Computed values

LAK on r2SCAN geometries gives an O atom (bonded to 2 In and 1 Ga at 1.86 to 2.14 Å) in InGaZnO₄ in the amorphous state (defect-free quenched configuration #1) (remark: such values missed their lab check; a learned potential made the glass; the sign means little, as η is near 1) an electric quadrupole coupling constant C_Q of the O-17 nucleus of 3.52 MHz.

ωB97M-V//ωB97X-D3(BJ) predicts that dissociative electron ionisation of an isolated RuBr₂(CO)₃ molecule into RuBr₂(CO)₂⁺, neutral CO and 2 outgoing electrons (remark: not checked against measurements; a ground state's spin is unsure) has a thermochemical threshold at 0 K of 10.29 eV.

r2SCAN on r2SCAN+rVV10 geometries predicts that the reaction Si-H + HF → Si-F + H2 of one molecule with one Si-H bond in hydrogenated amorphous silicon carbide (a-SiC:H, 42 at.% H, Si₄₀C₄₄H₆₀ cell) (one 1.49 Å bond chosen for a low-energy saddle point, first shell of the attacked Si: H at 1.49 Å and C at 1.85, 1.93 and 1.97 Å, first shell of the leaving H: 1 Si) (remark: barely checked against measurements; the glass is a bond-switching model; probably about 0.2 eV too low, to judge by coupled cluster on molecules) has an E_TS (vs. free gas + empty glass) of 0.99 eV and an E_TS − E(lowest state of the molecule beside the bond) of 1.20 eV.

harmonic transition-state theory on optB88-vdW//rev-vdW-DF2 gives the reaction C6H6* → cyclo[CCHCHCHCHCH]* + H* on Si-terminated C49-TiSi2(021) (axes a < c < b) (remark: the same calculation in rev-vdW-DF2 missed its lab check on barriers) a log₁₀ of the forward rate constant k_f (s⁻¹) at 200 °C of 0.4, a log₁₀ of the forward rate constant k_f (s⁻¹) at 300 °C of 2.5, a log₁₀ of the forward rate constant k_f (s⁻¹) at 400 °C of 3.9, a log10 of the site-normalized backward rate constant in s⁻¹ at unit coverages, 300 °C of -0.2 and a common logarithm of the reaction probability per molecule striking the surface from the gas at 300 °C of -8.0.

r2SCAN+rVV10 predicts that SiF₄ adsorbate on a dried a-SiO₂ slab with strained, exposed Si and 1.4 free OH groups/nm² (coverage 0.69 per nm², reacted: split into SiF3 (on O) and F (on Si), 1 Si-F bond opened) (remark: this method missed its lab check; one small patch, and a learned potential made the glass; the surface is metastable, as it has a lower form; other products may be lower) has a reactive adsorption energy E_ads vs. gas-phase adsorbate (more negative = stronger binding) of -3.41 eV.

r2SCAN with HSE06 band edges predicts that a Ce-on-Zr substitution (Ce_Zr) in O₂Zr in P4₂/nmc, no. 137 (growth conditions chosen to minimise the dopant's formation energy, chemical potentials of -4.6 eV (Ce) and -4.59 eV (Zr) referenced to the elements) (remark: not checked against measurements) has an E_form at the VBM (q = +2) of -1.78 eV, an E_form at the VBM (q = 0) of 0.51 eV, an E_form at the VBM (q = -1) of 4.50 eV and an energy of defect formation with the Fermi level at the gap centre of 0.51 eV.

RPBE//rev-vdW-DF2 predicts that an adlayer of SiCl on Si-terminated hexagonal MoSi2(10-11) (1.07 nm² cell) (remark: not checked against measurements; at best metastable in rev-vdW-DF2) has a mean energy of formation per adspecies at a surface density of 11.2 nm⁻², relative to SiH₄(g), HCl(g) and H₂(g) of -0.13 eV.

r2SCAN gives a P–P defect pair (P_Si–P_Si) in beta-N₄Si₃ (charge -2, C1 symmetry, local vibrational mode: the 4th highest of 4 found about its light atoms, in a phonon gap) (remark: further local modes may be missing) a fraction of the mode's kinetic energy on an N atom 1.70 Å from the defect's P (larger fraction of 2 such atoms) of 0.34, a fraction of the mode's kinetic energy on an N atom 1.70 Å from the defect's P (smaller fraction of 2 such atoms) of 0.27 and a mode kinetic energy fraction on the defect P of 0.11.